First-principles data

LDA predicts that NbSn2S6 in R-3 has a density of states within about 0.2 eV of the Fermi energy of 0.274 states/eV per atom.